First-principles data

Compound & Space group & System & Method & Remark & Result \\
\hline
Al(CH$_{3}$)$_{2}$ClF adsorbed on an aluminum-terminated γ-TiAl(110) slab & - & - & r2SCAN+rVV10//rev-vdW-DF2 & the same calculation in rev-vdW-DF2 missed its lab check; the slab's lower magnetic state isn't used & formation energy (against Al(s), CH4(g), HCl(g), HF(g) and H2(g)) -3.13 eV \\
ferroelectric LiTaO$_{3}$ & - & W$_{Ta}$ center & r2SCAN with HSE06 band edges & spin-orbit coupling matters here, and is left out; less sure for a partly filled d or f shell; a charge may not be stable; the host's gap is unsure & transition level above valence band (0/-1) 4.44 eV; transition level below conduction band (0/-1) 1.00 eV; transition level above valence band (-1/-2) 4.67 eV; transition level below conduction band (-1/-2) 0.77 eV \\
diamond cubic Si & No. 227 & interstitial Cu diffusion, path: the lowest for long-range travel, charge +1 & r²SCAN & this method missed its lab check & migration barrier at a hydrostatic volume change of -1.5% 0.097 eV; migration barrier at a hydrostatic volume change of +1.5% 0.027 eV; migration barrier at -2% biaxial strain in the (001) plane in the most favourable orientation 0.128 eV; migration barrier at +2% biaxial strain in the (001) plane in the most favourable orientation 0.012 eV; migration barrier at -1% strain under uniaxial stress along [110] in the most favourable orientation 0.075 eV; migration barrier at +1% strain under uniaxial stress along [110] in the most favourable orientation 0.048 eV \\
low-density a-InGaZnO$_{4}$ model with ρ = 4.75 g·cm⁻³ & - & O atom (bonded to 1 In and 2 Ga; 3.36 Å from the defect) at an O vacancy (charge +2; the missing O was bonded to 2 In and 1 Ga; nearest metals Ga at 1.7 Å, In at 2.5 Å, In at 2.7 Å, Zn at 3.1 Å and In at 3.4 Å) & HSE06 on r2SCAN geometries & such values missed their lab check; a learned potential made the glass & quadrupole coupling C_Q of ¹⁷O 5.43 MHz \\